Calculated properties

Q: What does HSE06 on r2SCAN geometries give for a Ga atom (bonded to 4 O at 1.82 to 1.86 Å) in amorphous InGaZnO4 (defect-free, quenched sample 3) (remark: such values missed their lab check; a learned potential made the glass; the sign means little, as η is near 1)?
A: The ⁷¹Ga C_Q is -14.5 MHz.